Simulation summary

Calculations on AgMg2AlSe4 (I-42m) with perturbation theory (r2SCAN) yield an electronic permittivity, as AMSET was given it of 5.0. Calculations on yttrium tritelluride (Cmcm, No. 63) with rev-vdW-DF2 yield a formation energy of -0.96 eV per atom.